DFT results

MgCaPCl (#166) was studied in r2SCAN+D3(BJ), where its frequency of the lowest Γ-point optical mode (negative values denote imaginary frequencies) equals 75.77 cm-1. Al2Ga3AsP4 (#44) was studied in PET-OMat-S (machine-learned potential), where its frequency of the lowest Γ-point optical mode (negative values denote imaginary frequencies) equals 71.13 cm-1. Tl2CsRbBrCl3 (#6) was studied in PBEsol (remark: without LO-TO splitting), where its maximum zone-center phonon frequency (no LO-TO splitting) equals 140 cm-1. Zn4MgSSe4 (#119) (+1% uniaxial strain along [001]) was studied in HSE06, where its frequency of the lowest Γ-point optical mode (negative values denote imaginary frequencies) equals 49.79 cm-1. Within r²SCAN, Sc3O (P6322) is found to have a volume of 18 Å³ per atom. Within r²SCAN, Cd2InBiO6 (cadmium indium bismuth oxide) (#146) is found to have a frequency of the lowest Γ-point optical mode (negative values denote imaginary frequencies) of 96.19 cm-1. Within LDA (VWN), the Sr-Pt-Zn compound Sr2PtZn (#38) is found to have a calculated Eg of 0.0 eV. Within optB86b-vdW, KLi2BiS4 (potassium lithium bismuth sulfide) (#121) (remark: doubtful: it includes the strain energy of another functional's geometry) is found to have a ΔEf of -0.9 eV atom⁻¹. Within r2SCAN+D3(BJ), Sn2SSeTe2 (P3m1) is found to have a volume of 28 Å³ per atom. Within HSE06, Ba6PtAg (Amm2) is found to have a frequency of the lowest Γ-point optical mode (negative values denote imaginary frequencies) of -26.32 cm-1. Within r²SCAN, HgCd2S2Te (#119) (remark: without LO-TO splitting) is found to have a maximum zone-center phonon frequency (no LO-TO splitting) of 259 cm-1. Within PBEsol, wolframite-type ScTaO4 (P2/c) (-0.75% biaxial strain in the (010) plane) is found to have an energy difference ΔE with respect to the unstrained lattice of 1.307 meV/atom and an average of the two in-plane principal stresses (tension taken as positive) of -2.419 GPa. Within HSE06, GaCu2BSe4 (#82) is found to have a calculated Eg^dir of 2.120 eV and a hole eff. mass (directional harmonic avg.) of 0.450 m_e. the Hf-Mn-Fe compound Hf2Mn3Fe (#166) was studied in SevenNet-l3i5 (machine-learned potential), where its modulus of rigidity (Hill average) equals 32.23 GPa, its polycrystalline Young's modulus (Hill) equals 90.38 GPa, its elastic stiffness coefficient c11 equals 188.1 GPa, its elastic stiffness coefficient c12 equals 113.3 GPa, its elastic stiffness coefficient c13 equals 143.5 GPa and its elastic stiffness coefficient c33 equals 242.2 GPa. Na2InGaTe4 (sodium indium gallium telluride) (#121) was studied in LDA, where its frequency of the lowest Γ-point optical mode (negative values denote imaginary frequencies) equals 33.27 cm-1. AgLiZnTe2 (silver lithium zinc telluride) (#156) (on the lattice of NaLiZnTe2) was studied in LDA, where its calculated Eg equals 0.3 eV. Within TASK, rhenium nitride tetrachloride (#79) (at 4 GPa) is found to have a calculated Eg^dir of 1.410 eV. Within HSE06, IrInO4 (P21/c) is found to have a ΔEf of -1.0 eV atom⁻¹. Within r²SCAN, Sn2Si7C (#160) (-0.75% biaxial strain in the (0001) plane) is found to have a strain perpendicular to the (0001) plane of 0.333 %. KTlPb2Cl6 (potassium thallium lead chloride) (#146) (+3% biaxial strain in the (10-10) plane, other dimensions held) was studied in r²SCAN (remark: without LO-TO splitting), where its maximum zone-center phonon frequency (no LO-TO splitting) equals 225 cm-1. the Ag-Cu compound Ag2Cu (#194) (on the lattice of Pt2Cu) was studied in r²SCAN, where its phonon-induced electrical resistivity parallel to the basal plane at room temperature equals 2.058 μΩ-cm, its ρph(300 K) along c equals 2.135 μΩ-cm, its dimensionless electron–phonon coupling λel-ph equals 0.153 and its electronic mean free path ℓ at room temperature equals 39.48 nm. SrCdZnSi2 (strontium cadmium zinc silicide) (#119) was studied in WC, where its ΔEf equals -0.3 eV atom⁻¹. Within HSE06, KSmSe2 (potassium samarium selenide) (#166) (at 1.5 GPa) is found to have a net magnetic moment μ of 1.2 μB/atom. Within r²SCAN, the Y-Lu-Co compound Y3LuCo4 (#8) (at 2.5 GPa) (remark: without LO-TO splitting) is found to have a maximum zone-center phonon frequency (no LO-TO splitting) of 278 cm-1.